First-principles data

zirconium telluride (ZrTe$_3$), neutral Zr-on-Te antisite defect (next to 4 Zr) in a sheet, Te-rich limit, 32-atom supercell by r²SCAN+SOC (remark: doubtful: it includes the strain energy of another functional's geometry) → ΔE$_f$ 5.04 eV